{"compound": "Ti3Cu4Ge2", "space_group": "P31m, trigonal", "method": "AM05", "density of electronic states g(E) within roughly 0.4 eV on either side of the Fermi level [states/eV per atom]": 0.548}
{"compound": "TaIrSi", "space_group": "Pnma, orthorhombic", "system": "Hf replacing Ta, Hf doping level: 12.5%", "method": "hybrid DFT (HSE06)", "density of electronic states g(E) within roughly 0.4 eV on either side of the Fermi level [states/eV per atom]": 0.218}
{"compound": "CuCoCr4S8", "space_group": "F-43m, cubic", "system": "neutral Cr-site vacancy, 28-atom supercell", "method": "DFT (r2SCAN)", "density of electronic states g(E) within roughly 0.4 eV on either side of the Fermi level [states/eV per atom]": 0.344, "spin polarisation near the Fermi level [%]": 69.85, "net μ_spin per cell [μ_B]": 22, "maximum site-projected spin moment [μ_B]": 2.873}
{"compound": "ScInAl", "space_group": "P-6m2, hexagonal", "system": "neutral Al-site vacancy, 36-atom supercell", "method": "DFT-PBEsol", "density of electronic states g(E) within roughly 0.4 eV on either side of the Fermi level [states/eV per atom]": 0.490}